First-principles data

formula & symmetry & system & theory & remark & result & lab value \\
\hline
HfZr2GeO8 & Amm2 & - & r2SCAN & - & density 7.083 g/cm³; mean distance to the nearest neighbour 1.957 Å; lattice constant a 3.581 Å; lattice constant b 6.885 Å; lattice constant c 10.68 Å; mean distance from the Ge site to its 4 nearest neighbours 1.894 Å & - \\
Nb$_2$CoAlS$_2$ (niobium cobalt aluminum sulfide) & Pm & - & PBE & - & shortest distance from Nb to its first shell of neighbours 2.451 Å; longest distance from Nb to its first shell of neighbours 2.809 Å & - \\
Cu4CoPtNi2 & P4mm & - & EAM (force field) & doubtful: it relaxed to a cell whose proportions differ from the given one's by over 8% & volume 11.8 Å³/atom & - \\
CdCl2-type NiCl$_2$ & R$\bar{3}$m & - & PET-OMat-S (machine-learned potential) & doubtful: it includes the strain energy of another functional's geometry & energy of formation -0.80 eV/atom & formation enthalpy -75 kcal/mol (298 K) \\
IrRh2Sn & I4/mmm & +3.6% uniaxial strain along [001], other dimensions held & r2SCAN & - & mean distance to the nearest neighbour 2.819 Å; shortest distance from Rh to its first shell of neighbours 2.819 Å; longest distance from Rh to its first shell of neighbours 2.819 Å & - \\
Ni-Au-Cu-Sn compound NiAuCu$_2$Sn$_4$ & P3m1 & - & PBE & - & energy of formation -0.13 eV/atom & - \\
Mg$_2$Zn$_3$O$_5$ (magnesium zinc oxide) & R3m & - & vdW-DF-cx & - & calculated band gap 1.31 eV & Zn0.6Mg0.4O (alloy, wurtzite, P63mc): optical gap 4.35 eV (film, 298 K, direct-gap plot, excitonic edge, barrier layer, optical transmittance) \\
Ti$_8$C$_5$ (titanium carbide) & R$\bar{3}$m & uniaxial strain ∥ [0001]: +1.5% & PBE & - & mean transverse strain -0.258 % & - \\